Within r2SCAN meta-GGA, Rh diffusing by the vacancy mechanism in niobium disilicide (NbSi2) (space group P6_222, no. 180) (substitutional on the Si site, paired with V_Si) is found to have a Q_Bader(Rh), lowest-energy state of -0.78 e, a magnetic moment of the rhodium atom in the minimum-energy configuration of 0 μB, a defect-induced volume change upon relaxation, lowest-energy state of 0.1 Å^3, a d_min(Rh-Si) in the lowest-energy configuration of 2.51 Å and a d_min(Rh-Nb) in the lowest-energy configuration of 2.58 Å.

an added Rh atom in a-CaMgSi2O6 (q = 0, mean over supercells) was studied in r2SCAN meta-GGA (remark: a learned potential made the glass), where its Bader charge of Rh at the migration saddle point equals -0.02 e, its net spin moment at the migration saddle point equals 1 μB, its nearest-neighbor distance of Rh at the transition state of migration equals 2.20 Å and its strain energy of the amorphous host at the migration saddle point equals 1.00 eV.

one additional Rh atom in an amorphous SiO2 network carrying one OH group per six Si atoms (q = 0, mean over supercells) was studied in r2SCAN meta-GGA (remark: the glass is a bond-switching model), where its Bader charge of Rh at the migration saddle point equals 0.55 e, its net spin moment at the migration saddle point equals 1 μB, its nearest-neighbor distance of Rh at the transition state of migration equals 1.53 Å and its strain energy of the amorphous host at the migration saddle point equals 4.93 eV.

Within r2SCAN meta-GGA, an extra Rh atom in amorphous ZrSiO4 (charge 0, mean over cells' lowest sites) (remark: a learned potential made the glass) is found to have a Q_B(Rh) of 0.29 e and a total magnetic moment of 1 μB.

Within r2SCAN meta-GGA, an extra Rh atom in hydrogenated amorphous carbon (a-C:H) with 36% H (charge 0, mean over cells) (remark: the glass is a bond-switching model) is found to have a Bader charge of Rh at the migration saddle point of 0.29 e, a net spin moment at the migration saddle point of 1 μB, a nearest-neighbor distance of Rh at the transition state of migration of 1.70 Å and a strain energy of the amorphous host at the migration saddle point of 1.48 eV.

A surface Rh atom (bonded to 9 Rh, and to Mo of the adsorbate; 0.1 Å below the adsorbate-free surface's top heavy atom) beside intact adsorbed MoCl5 on clean (111) surface of rhodium (adsorbed at an areal density of 1.01/nm²) was studied in r²SCAN on r²SCAN+rVV10 geometries (remark: includes a rearrangement of the slab), where its ground-state Bader charge of Rh equals -0.10 e and its Bader atomic charge q(Rh) in the core-hole final state, hole charge counted equals -0.20 e.

Within r2SCAN meta-GGA, Rh in an interstitial position in molybdenum mononitride (MoN) (space group Pnma, no. 62) is found to have a net Bader charge of rhodium of 0.12 e, a magnetic moment on the Rh atom of 0 μB, a V_rel of 20.3 Å^3, a d_min(Rh-N) of 1.91 Å and a d_min(Rh-Mo) of 2.42 Å.

an added Rh atom in a-Si2N2O (charge +3 e, most stable site in each amorphous cell, cell-averaged) was studied in r2SCAN meta-GGA (remark: a learned potential made the glass; the guest binds to a flaw of the glass in some cells), where its Q_B(Rh) equals 0.94 e and its total magnetic moment equals 0.7 μB.

One extra Rh atom in zirconium carbide (ZrC) (space group Fm-3m, no. 225) (C-site kick-out, with the displaced C kept in the cell) was studied in r2SCAN meta-GGA, where its net Bader charge of rhodium equals -1.11 e, its magnetic moment on the Rh atom equals 0 μB, its V_rel equals 20.6 Å^3, its d_min(Rh-C) equals 2.10 Å and its d_min(Rh-Zr) equals 2.54 Å.

Within r2SCAN meta-GGA, a Rh dopant on an Al site in niobium trialuminide (NbAl3) (space group I4/mmm, no. 139) (most favorable crystallographically distinct site) is found to have a net Bader charge of rhodium of -2.73 e, a magnetic moment on the Rh atom of 0 μB, a V_rel of 0.9 Å^3, a d_min(Rh-Al) of 2.62 Å and a d_min(Rh-Nb) of 2.95 Å.